[WC] Al1 As1 S1 Zn1 (space group R3m, No. 160), -1.2% biaxial strain parallel to (0001): atomic volume = 21.1 A^3/atom